Task: estimate the WC result for a neutral gold monovacancy (site 4 of 4) in AgAu3 in R-3m, no. 166 (cell size N_atoms = 32) (remark: doubtful).
Answer: density of states N(E) averaged over approximately E_F ± 0.4 eV 0.344 states/eV per atom